PBE+D3(BJ) predicts that CsRbFCl (space group P4/mmm) has a calculated smallest direct gap of 4.611 eV.

PET-MAD-S 1.6+D3(BJ) (machine-learned potential) gives HgZn$_{3}$S$_{4}$ (space group Pm) (P = 1.5 GPa) a volume of 20.3 Å³ per atom.

r2SCAN gives GeTiO$_{4}$ (space group F$\bar{4}$3m) (lattice fixed to that of GeSiO$_{4}$) an electron effective mass of 0.71 electron masses.

PBE predicts that FeCoPd$_{2}$ (space group Fm$\bar{3}$m) has a density of states within about 0.2 eV of the Fermi level of 1.449 states/eV per atom, a mean Fermi velocity of 2.332 10⁵ m/s, a spin polarisation near the Fermi level of -85.87 % and a largest spin moment on one atom of 3.062 μB.

WC predicts that CdIn$_{2}$Se$_{4}$ (space group Ama2) (remark: doubtful: it includes the strain energy of another functional's geometry) has an energy relative to the I-42m order of 16.95 meV/atom.

PBE0@PBE predicts that calcite CaCO$_{3}$ (space group R$\bar{3}$c) (P = 4 GPa) has a calculated smallest direct gap of 8.185 eV.

PBEsol gives RuCoNi$_{2}$Si$_{8}$ (space group R3m) ([1$\bar{1}$00]–[0001] shear strain: +2.25%) a mean distance to the nearest neighbour of 2.308 Å, a shortest distance from Ni to its first shell of neighbours of 2.302 Å and a longest distance from Ni to its first shell of neighbours of 2.391 Å.

LDA gives ilmenite LiNbO$_{3}$ a hole mass (harmonic mean over directions) of 1.726 m_e.

PBEsol gives defect chalcopyrite ZnIn$_{2}$Se$_{4}$ (+2% biaxial (001) strain at constant perpendicular cell length) an energy relative to the unstrained cell of 4.765 meV/atom and a mean in-plane stress, positive in tension of 1.370 GPa.

PBEsol predicts that CdFe$_{2}$O$_{4}$ (space group I4$_{1}$/amd) has a volume of 11.6 Å³ per atom.

GW (G0W0 from PBE) predicts that 3C-SiC (space group F-43m) (+1% biaxial strain in the (111) plane) has a calculated smallest direct gap of 5.484 eV. In the lab, unstrained SiC (3C, F-43m) shows a smallest direct gap of 5.8 eV (X5v-X1c critical point transition, assigned with band calculation, reflectivity).

PBEsol predicts that SrPbHfTiO6 (space group Pmm2) (-2.4% uniaxial strain along [100]) (remark: doubtful) has an electron effective mass of 0.85 electron masses.

MACE-MPA-0 (machine-learned potential) gives NaBa3BiO6 (space group R-3c) (+1% uniaxial strain along [1-100]) a volume of 18.2 Å³ per atom.

PBEsol predicts that Zr$_{4}$HfO$_{10}$ (space group R$\bar{3}$m) has a hole mass (harmonic mean over directions) of 0.708 m_e.

r2SCAN gives Ti2NbCo9 (space group Cmmm) (+2.4% uniaxial strain along [100]) a lattice constant a of 5.157 Å, a lattice constant b of 15.11 Å, a lattice constant c of 3.519 Å, a density of 8.711 g/cm³, a mean distance to the nearest neighbour of 2.501 Å and a shortest distance from Nb to its first shell of neighbours of 2.536 Å.

PBEsol+D3(BJ) predicts that As$_{3}$N$_{5}$ (space group Imm2) (+2.4% biaxial (100) strain at constant perpendicular cell length) (remark: doubtful) has a hole mass (harmonic mean over directions) of 1.424 m_e.